Pt2Se6Sn (P-3m1), neutral point defect V_Se (site 1 of 3), 36 atoms/cell by rev-vdW-DF2 (remark: doubtful: the average over energy may be far from the value at the Fermi level itself, and can even change the other way) → density of states within about 0.4 eV of the Fermi energy 0.269 states/eV per atom
(010)-oriented MgO2Zn surface (Pmc21), 11.2 Å slab by PBEsol → electron affinity 3.46 eV
LiIr (P-6m2), (11-20) surface, 7.9 Å film by LDA → work function 3.51 eV
CdNi4O8Zn (I-4m2) by PBE → density of states within about 0.4 eV of the Fermi energy 0.489 states/eV per atom, near-E_F spin polarization 82.82 %, largest local magnetic moment (spin contribution) 0.772 μB